When OH⁻ attack on a ScCl2(H2O)-OSc(OH)2(H2O) cluster representing Sc2O3 with Sc–O bond rupture in aqueous medium (microsolvated by 3 additional H2O, c(etchant) = 1 mol/L, bond hydrolysis) is calculated with ωB97M-V/SMD//B3LYP-D4 (remark: this method missed its lab check; includes the metal's uptake of water; the metal may hold too few waters; forms with a further bridge, which can be much lower, were left out), the Gibbs energy of the reactant complex relative to the separated reactants (25 °C) is -141.5 kJ/mol, the Gibbs energy of the transition state relative to the separated reactants (Sc-O breaks, 25 °C) is -87.3 kJ/mol and the Gibbs energy of the product complex relative to the separated reactants (25 °C) is -102.7 kJ/mol. We ran HSE06-D3(BJ)//r2SCAN+rVV10 on the reaction GaCl(g) + H* → GaHCl* (insertion in a surface bond) at a surface N atom on H-covered AlN(000-1) surface (3/4 of top-layer atoms capped by H, 1.00 nm² supercell) (remark: not checked against measurements) and found that its adsorption energy before reaction (negative if bound) is -1.60 eV and its reaction energy (from the separated reactants to the product) is -1.05 eV. When near-interface oxygen vacancy in a-SiO2/a-InGaZnO4, structural model 2 (6.6 Å into the a-InGaZnO4 from interface 1) is calculated with TASK (remark: one site in one model; shallow levels aren't counted; the defect moves or rebonds away from this site; a lower structure may be missing), the stable charge across the gap of amorphous InGaZnO4 is 2 e. When β-Ga2O3:Tl (C2/m, [Tl] = 6.3×10²⁰ cm⁻³, on 1.67% of Ga sites) (periodically repeated neutral dopants, site with 6 O neighbors and point symmetry m, r2SCAN lattice constants of the pristine host, no SOC) is calculated with r²SCAN (remark: not checked against measurements; another form is close in energy, and other methods may prefer it), the band velocity relative to the undoped band's (corrected for the array's band folding, conduction band, at the level that one electron per dopant would reach) is 0.94, the spectral weight kept by the unfolded band (conduction band, at the level that one electron per dopant would reach) is 86 %, the share of the band on Tl (conduction band, at the level that one electron per dopant would reach) is 11 % and the share of the band on the replaced atom before doping (conduction band, at the level that one electron per dopant would reach) is 0.9 %. We ran r2SCAN+rVV10//rev-vdW-DF2 on the reaction Ti(N(CH3)2)3(Cp)* → Ti(cyclo[CCHCHCHCH])(N(CH3)2)3* + H* on Si-terminated C54-TiSi2(111) precovered with 8.8 Si per nm² (1.82 nm² cell) (remark: the same calculation in rev-vdW-DF2 missed its lab check on clean surfaces' barriers; the search may have missed a lower arrangement of the layer; the barrier may be too low, as DFT didn't follow the whole path) and found that its activation barrier from the adsorbed reactant is 1.19 eV and its energy of the transition state relative to the gas-phase reactant is -0.44 eV. We ran HSE06-D3(BJ)//r2SCAN+rVV10 on the reaction Si-H* + InMe3 → Si-InMe2* + CH4 (ligand exchange on a hydrogen-ended surface) on H-terminated Si(110) (one H per surface Si atom) (1.25 nm² supercell) (remark: its k-points omit Γ, so the gap may be too wide) and found that its lowest unoccupied level of the slab (after the step, with any gaseous product gone, relative to vacuum) is -2.96 eV. When the decomposition of adsorbed Al(N(CH3)2)3F to adsorbed Al(N(CH3)2)3 and adsorbed F on RuAl(110) terminated by both Al and Ru is calculated with harmonic transition-state theory on optB88-vdW//rev-vdW-DF2 (remark: the same calculation in rev-vdW-DF2 missed its lab check on barriers; a much lower path may exist), the log10 of the forward rate constant in s⁻¹ (200 °C) is 2.6, the log10 of the forward rate constant in s⁻¹ (300 °C) is 4.6, the log10 of the forward rate constant in s⁻¹ (400 °C) is 6.1 and the log10 of the backward rate constant in s⁻¹ (300 °C, per site at unit coverages) is 7.3. When a Ga atom (bonded to 5 O at 1.87 to 2.16 Å) in am-Ga2O3 (pristine structure from quench run 7) is calculated with r2SCAN with semicore states (remark: such values missed their lab check; a learned potential made the glass), the quadrupole coupling C_Q of ⁷¹Ga is -21.9 MHz. We ran r2SCAN ΔSCF on r2SCAN+rVV10 geometries on a Zr atom (bonded to 4 N, and to 2 F of the surface) of intact adsorbed Zr(NMe2)4 on HfO2(-111) (monoclinic, fluorinated, F coverage 18.3 nm⁻²) (adsorbate coverage of 0.76 per nm²) (remark: not checked against measurements; the surface is metastable, as it has a lower form; a bond of the surface opens; less sure for a transition metal in a compound) and found that its core-level Zr 3d5/2 binding-energy shift (relative to Zr bonded to 4 N in gaseous Zr(NMe2)4) is 2.58 eV, its initial-state part of the Zr 3d5/2 shift (relative to Zr bonded to 4 N in gaseous Zr(NMe2)4) is 3.54 eV and its final-state (screening) part of the Zr 3d5/2 shift (relative to Zr bonded to 4 N in gaseous Zr(NMe2)4) is -0.96 eV. When gaseous InMe(NiPr2) (name: (diisopropylamido)(methyl)indium) is calculated with G0W0@ωB97X-D3(BJ)//ωB97X-D3(BJ) (remark: not checked against measurements), the binding energy of occupied level 25 (counted from the highest, with levels of like energy grouped) is 24.8 eV and the binding energy of occupied level 26 (counted from the highest, with levels of like energy grouped) is 27.0 eV. We ran r2SCAN+rVV10//rev-vdW-DF2 on Si3H8* on Co/Si-terminated CoSi(100) with 1.9 EtCp/nm² (surface cell area 1.56 nm²) (remark: the same calculation in rev-vdW-DF2 missed its lab check on clean surfaces; it may split as it lands; the slab's lower magnetic state isn't used) and found that its adsorption energy (negative if bound) is -3.38 eV. When interstitial H (charge +1; 1.0 Å into the amorphous GeO2 from the interface; nearest its centre are H at 0.0 Å, O at 1.0 Å and O at 1.5 Å) in a stack of GeO2 on Ge(001) is calculated with PBEsol on HSE06 geometries (remark: atoms' shifts narrowly missed their lab check; one small model of the interface), the initial-state O 1s binding-energy shift caused by the defect (one atom 3.6 Å from the defect's centre, the lower in value of 2 sorts there) is 0.27 eV, the initial-state O 1s binding-energy shift caused by the defect (one atom 3.6 Å from the defect's centre, the higher in value of 2 sorts there) is 0.38 eV, the initial-state O 1s binding-energy shift caused by the defect (one atom 3.7 Å from the defect's centre) is 0.61 eV and the initial-state Ge 2p binding-energy shift caused by the defect (one atom 3.7 Å from the defect's centre) is 0.28 eV. When the saddle point for the gas-phase SiH2Cl2 + H2 → SiH3Cl + HCl protonolysis reaction (singlet pathway) is calculated with ωB97X-D3(BJ), the H-Cl distance (forming bond) is 1.72 Å and the H-Cl Mayer bond order (forming bond) is 0.28. When an In atom (bonded to 5 O; to 6 O without the defect; 2.84 Å from the defect) at an O vacancy (charge +2; the missing O was bonded to 3 In; nearest metals In at 2.3 Å, In at 2.4 Å, In at 2.8 Å, In at 3.6 Å and In at 3.6 Å) in amorphous In-Ga-Zn-O (In:Ga:Zn = 4:1:1) is calculated with HSE06 on r2SCAN geometries (remark: such values missed their lab check, which had only other elements; a learned potential made the glass; includes a lasting rearrangement of the glass), the quadrupole coupling C_Q of ¹¹⁵In is -317 MHz. When the elementary step cyclo[CH2CHCHCHCHCHCHCH]* + O* -> cyclo[CCHCH2CHCHCHCHCH]* + OH* on the Rh(100) surface is calculated with RPBE//rev-vdW-DF2 (remark: not checked against measurements), the reaction energy (each species adsorbed separately) is 0.22 eV. When the recoil ejection of Br from the surface of initially clean asymmetric-dimer Ge(100)-p(2×2) with HBr added to a coverage of 0.8 × 10¹⁴ cm⁻² (topmost Br, bonded to 1 surface Ge atom, initial velocity along the outward normal, 1.28 nm² supercell, T = 0 K) is calculated with RPBE on r2SCAN geometries (remark: the same calculation in r2SCAN missed its lab check on differences between elements' cohesive energies), the frozen-atom removal energy (to take neutral Br far away with every atom frozen) is 2.99 eV. When a complex of a boron-for-gallium substitution and fluorine in an interstitial position (B_Ga–F_i) in wurtzite gallium nitride in #186 (charge 0, C1 but nearly Cs symmetry, local vibrational mode: the 3rd highest of 7) is calculated with PBEsol at r2SCAN's lattice (remark: may lie within the host's longitudinal optical band), the harmonic wavenumber is 774 cm-1. When InAlP2, P-4m2 phase, with 3.12% of P replaced by S (6.8 × 10^20 cm^-3) (chemically ordered alloy, periodic neutral impurities, r2SCAN lattice of the undoped host, spin-orbit coupling neglected) is calculated with r²SCAN (remark: the same calculation in HSE06 missed its lab check), the computed change in the band gap (undoped host with as many electrons in jellium) is -0.010 eV. We ran transition-state theory on r2SCAN+rVV10 on a single Mg adatom at a triangular-microfacet step edge (B step) on the (111) face of Cu (remark: this method missed its lab check on barriers; only a scale, as the barrier is under 3 kT) and found that its rate per path of hopping on the terrace (25 °C) is 8e+11 s⁻¹, its rate per path of hopping on the terrace (100 °C) is 9.5e+11 s⁻¹, its rate per path of hopping on the terrace (250 °C) is 1.2e+12 s⁻¹ and its rate per path of hopping on the terrace (400 °C) is 1.3e+12 s⁻¹. We ran HSE06 on r2SCAN geometries on an O atom (bonded to 2 Ga and 1 Zn; 2.73 Å from the defect) at an O vacancy holding two H (charge +2; as one H on metal and a hydroxyl; the missing O was bonded to 2 Ga and 1 Zn; nearest metals Ga at 1.5 Å, Zn at 2.4 Å, Ga at 2.5 Å, Zn at 3.1 Å and Zn at 3.3 Å) in amorphous oxide of Ga and Zn in the atomic ratio 1:1 (remark: such values missed their lab check; a learned potential made the glass) and found that its quadrupole coupling C_Q of ¹⁷O is 4.54 MHz. When substitutional Mg on the Cu site in amorphous Cu50Zr50 (avg. over sites) is calculated with PBEsol on r2SCAN geometries (remark: not checked against measurements; a learned potential made the glass; only 1 site gave a value; sites were chosen for an easy hop of the host's atom), the binding energy to a neighbouring Cu vacancy (positive if they attract) is 0.43 eV. When one He atom in MgAl2O4 in non-crystalline form (most stable site in a single supercell, center 2.4 Å from the nearest unperturbed host atom, shortest guest–host distance d(He–O) = 2.46 Å) is calculated with rev-vdW-DF2 on r2SCAN+rVV10 geometries (remark: not checked against measurements; a learned potential made the glass), the solution energy (from the free gas, negative if bound) is 0.32 eV. We ran r2SCAN+rVV10 with HSE06 band edges on Ge on Te's site in rhombohedral Bi2Te3 in R-3m (on the 6c site with 3 Bi + 2 Te neighbours at a mean 3.36 Å) (remark: spin-orbit coupling matters here, and is left out; a charge may not be stable; this method missed its lab check) and found that its transition level above valence band (+4/-2) is 0.28 eV and its transition level below conduction band (+4/-2) is 0.57 eV. When a Zn atom (bonded to 5 O; 2.66 Å from the defect) at interstitial H (charge +1; as a hydroxyl; nearest metals Zn at 2.4 Å, Zn at 2.5 Å, Zn at 2.5 Å, Zn at 2.7 Å and In at 3.2 Å) in amorphous In-Ga-Zn-O (In:Ga:Zn = 1:1:4) is calculated with HSE06 on r2SCAN geometries (remark: such values missed their lab check; a learned potential made the glass), the quadrupole coupling C_Q of ⁶⁷Zn is -15.8 MHz. We ran RPBE//rev-vdW-DF2 on RhCl3* scission to RhCl2* + Cl* on Si-terminated RhSi (011) (MnP structure type, axis convention b < a < c) precovered by 20.2 Rh nm⁻² (surface cell area 1.58 nm²) (remark: an adsorbed state may be short-lived; it may split as it lands; the saddle is mainly another motion than the bond's breaking) and found that its activation barrier from the adsorbed reactant is 0.23 eV. When iron in an interstitial position (Fe_i) in zinc-blende gallium arsenide (charge +1, spin 3/2, about C3v symmetry, nucleus: As with 4 Ga at 2.39 to 2.46 Å, 5.01 Å from the atom with the most spin) is calculated with PBEsol on HSE06 geometries (remark: the isotropic part lacks core polarization; in a test radical the isotropic part was over 25% off the all-electron value), the isotropic ⁷⁵As hyperfine coupling a is 5.21 MHz and the axial ⁷⁵As hyperfine coupling b (A∥ = a + 2b) is 2.26 MHz. We ran HSE06 (partly with r2SCAN force constants) + T-matrix and Boltzmann transport on an antimony-for-zinc substitution (Sb_Zn) in zincite (zinc oxide) (q = +2, 1 unpaired spin, defect density 1e20 cm⁻³, without phonon-carrier scattering) (remark: the same calculation in r2SCAN missed its lab check on dopants that give free carriers; leaves out scattering by the defect's spin or reorientation) and found that its mean phonon-defect scattering rate from the mass change alone (1.5 THz) is 0.90 ns⁻¹, its mean phonon-defect scattering rate from the mass change alone (2 THz) is 4.5 ns⁻¹, its mean phonon-defect scattering rate from the mass change alone (3 THz) is 31 ns⁻¹ and its mean phonon-defect scattering rate from the mass change alone (4 THz) is 20 ns⁻¹. We ran DD-r2SCAN on Ca on Al's site next to Zr on Al's site in alpha-Al2O3 in R-3c (in its lowest form at each charge) (remark: not checked against measurements) and found that its transition level above valence band (+1/0) is 1.64 eV, its pressure coefficient of the transition level's height above the valence band (+1/0) is -3 meV/GPa and its pressure coefficient of the transition level's depth below the conduction band (+1/0) is 54 meV/GPa. When a complex of an aluminum-for-zirconium substitution and a lanthanum-for-zirconium substitution (Al_Zr–La_Zr) in monoclinic zirconia (charge -1, spin 1/2, about C1 symmetry, nucleus: Zr with 7 O at 2.02 to 2.34 Å, 3.62 Å from the atom with the most spin) is calculated with r2SCAN on HSE06 geometries (remark: this charge is never the stable one; the isotropic part lacks core polarization; in a test radical the isotropic part was over 25% off the all-electron value), the axial ⁹¹Zr hyperfine coupling b (A∥ = a + 2b) is -0.94 MHz. When an N atom (bonded to 2 C and Si) of intact adsorbed SiMe2(NMe2)2 on clean Cu2O(111) surface (adsorbate coverage of 0.81 per nm²) is calculated with r2SCAN ΔSCF on r2SCAN+rVV10 geometries (remark: not checked against measurements; another termination may be more stable; the surface is metastable, as it has a lower form), the core-level N 1s binding-energy shift (relative to N bonded to 2 C and Si in gaseous SiMe2(NMe2)2) is 0.35 eV, the initial-state part of the N 1s shift (relative to N bonded to 2 C and Si in gaseous SiMe2(NMe2)2) is 1.79 eV and the final-state (screening) part of the N 1s shift (relative to N bonded to 2 C and Si in gaseous SiMe2(NMe2)2) is -1.44 eV. We ran r2SCAN+rVV10 on Si DB with Si_2O backbonding near the SiO2/Si(001) interface (1.2 Å into the Si from interface 1, total charge 0, reaction: Si-H + NH3 → Si-NH2 + H2) (remark: one path at one site in one model; not checked against measurements) and found that its forward barrier is 0.81 eV, its reverse barrier is 0.95 eV and its reaction energy (final less initial state) is -0.14 eV. We ran r2SCAN+rVV10 on the band of the C-H stretch of CH bonded to two C and Hf (10 modes per cell) at the reacting site after the step O-H* + HfCp2Me2 → O-Hf(C5H5)2Me* + CH4 on α-cristobalite SiO2(101) surface with 4.9 single silanol groups per nm² (cell area 1.6 nm²) (remark: not checked against measurements; the product may have lower forms) and found that its infrared intensity (per cell, field normal to the surface) is 3.8 km/mol.